DFT results

| crystal | case | method | remark | computed energy band gap [eV] |
|---|---|---|---|---|
| full-Heusler AlFe2Nb | +1.5% biaxial strain in the (001) plane | PBEsol | doubtful: the gap is so narrow that the bands may be crossed or inverted | 0.1 |